Simulation summary

* Pb2Tl2TeO6 (C2/m, monoclinic): r2SCAN meta-GGA electron density of states mass 0.74 m_e, effective density of conduction states at 300 K 1.6e+19 per cm³, distance to the next conduction band 0.91 eV, hole mass 1.1 m_e, hole density of states mass 1.7 m_e, effective density of valence states at 300 K 5.8e+19 per cm³